Calculated properties

RbK2P (Fm-3m) was studied in DFT (PBEsol), where its Poisson's ratio (Hill average) equals 0.270, its longitudinal speed of sound in a polycrystal equals 3.385 km/s, its transverse speed of sound in a polycrystal equals 1.900 km/s and its elastic Debye temperature equals 200.6 K. TiAs<sub>2</sub>O<sub>6</sub>F<sub>2</sub> (No. 164) (keeping the HfAs<sub>2</sub>O<sub>6</sub>F<sub>2</sub> lattice) was studied in HSE06+D3, where its theoretical smallest direct gap equals 3.991 eV. InAlSSe (Pm) was studied in rVV10 (remark: without LO-TO splitting), where its top optical phonon equals 422 cm⁻¹. SnSr<sub>2</sub> (No. 225) was studied in HSE06 hybrid DFT, where its theoretical smallest direct gap equals 0.917 eV. Within HSE06 hybrid DFT, ZnCoMn<sub>2</sub> (No. 99) is found to have a lowest optical phonon at the zone centre (negative if imaginary) of 144.2 cm⁻¹. Within PBEsol+DMFT, ZrMn2Ti3Nb3Au3 (Cmm2) is found to have a largest lasting moment of a d shell in the paramagnet of 3.073 μB and a largest instantaneous moment of a d shell of 3.375 μB. Within r²SCAN+rVV10, Ge<sub>3</sub>S<sub>5</sub>Se (No. 8) ((001) biaxial strain, ε = +3%) is found to have a longest distance from Se to its first shell of neighbours of 2.544 Å and a strain normal to the (001) plane of -2.097 %. Within r²SCAN-L, PtSnMo<sub>6</sub> (No. 200) is found to have an energy of mixing from Mo3Sn and Mo3Pt in the Pm-3n structure of -7.655 meV/atom.